Formula; Space group; System; Functional; Remark; net magnetization [Bohr magnetons per atom]
KMgNiO₆I; #149; +2.4% biaxial strain in the (0001) plane; PBEsol+U; -; 0.2
VSnPtSe6; P3m1; -1% biaxial strain in the (0001) plane; rev-vdW-DF2; -; 0.1
grattarolaite (Fe3PO7); R3m; +1.2% biaxial strain in the (0001) plane; LDA; not the ground state; 1.4
Sr₃NbRu₂O₉; #65; -2% biaxial strain in the (001) plane; PBE; -; 0.2